DFT-HSE06 run on C in Fd-3m, Cl on C's site, charge +2, spin 1/2, about C3v symmetry, nucleus: C with 4 C at 1.52 to 1.55 Å, 2.28 Å from the atom with the most spin, mean of 3 alike finished: ¹³C hyperfine tensor eigenvalue with the smallest absolute value = 26.0 MHz, intermediate-magnitude principal value of the ¹³C hyperfine tensor = 26.4 MHz, ¹³C hyperfine tensor eigenvalue with the largest absolute value = 35.7 MHz, core-polarization contribution to the ¹³C isotropic hyperfine coupling constant = -2.28 MHz
DFT-HSE06 run on 4H-SiC in P63mc, F on C's site, 4H polytype, charge 0, spin 1/2, on the quasi-cubic site of C, about Cs symmetry, nucleus: C with 4 Si at 1.83 to 1.89 Å, 1.83 Å from the atom with the most spin, mean of 2 alike finished: ¹³C hyperfine tensor eigenvalue with the smallest absolute value = 18.8 MHz, intermediate-magnitude principal value of the ¹³C hyperfine tensor = 19.0 MHz, ¹³C hyperfine tensor eigenvalue with the largest absolute value = 25.9 MHz, core-polarization contribution to the ¹³C isotropic hyperfine coupling constant = -0.19 MHz
DFT-HSE06 run on silicon, Cᵢ–Au_{Si} pair, charge 0, spin 3/2, about Cs symmetry, nucleus: C with 3 Si at 1.81 to 1.83 Å, part of the defect and with the most spin (remark: a state with opposed spins is lower; the ground state is unsure) finished: ¹³C hyperfine tensor eigenvalue with the smallest absolute value = 1.51 MHz, intermediate-magnitude principal value of the ¹³C hyperfine tensor = 4.03 MHz, ¹³C hyperfine tensor eigenvalue with the largest absolute value = 51.7 MHz, core-polarization contribution to the ¹³C isotropic hyperfine coupling constant = -20.7 MHz
DFT-HSE06 run on monoclinic hafnium oxide, C_{O}–C_{O} pair, charge +1, spin 1/2, on the O site with 3 Hf at a mean 2.08 Å and the O site with 3 Hf at a mean 2.08 Å, about C1 symmetry, nucleus: C with 1 C at 1.30 Å and 3 Hf at 2.22 to 2.67 Å, part of the defect, 1.3 Å from the atom with the most spin finished: ¹³C hyperfine tensor eigenvalue with the smallest absolute value = -15.9 MHz, intermediate-magnitude principal value of the ¹³C hyperfine tensor = -18.9 MHz, ¹³C hyperfine tensor eigenvalue with the largest absolute value = 55.6 MHz, core-polarization contribution to the ¹³C isotropic hyperfine coupling constant = -25.3 MHz
DFT-HSE06 run on β-silicon nitride, C_{Si}–C_{Si} pair, charge -1, spin 1/2, about C1 symmetry, nucleus: C with 3 N at 1.29 to 1.47 Å, part of the defect, 3.67 Å from the atom with the most spin (remark: this charge is never the stable one) finished: ¹³C hyperfine tensor eigenvalue with the smallest absolute value = 0.21 MHz, intermediate-magnitude principal value of the ¹³C hyperfine tensor = 1.21 MHz, ¹³C hyperfine tensor eigenvalue with the largest absolute value = 10.5 MHz, core-polarization contribution to the ¹³C isotropic hyperfine coupling constant = -4.14 MHz
DFT-HSE06 run on α-quartz silica, F_{O}–C_{Si} pair, charge 0, spin 1/2, about C1 symmetry, nucleus: C with 3 O at 1.34 to 1.37 Å, part of the defect and with the most spin finished: ¹³C hyperfine tensor eigenvalue with the smallest absolute value = 391 MHz, intermediate-magnitude principal value of the ¹³C hyperfine tensor = 392 MHz, ¹³C hyperfine tensor eigenvalue with the largest absolute value = 604 MHz, core-polarization contribution to the ¹³C isotropic hyperfine coupling constant = -71.8 MHz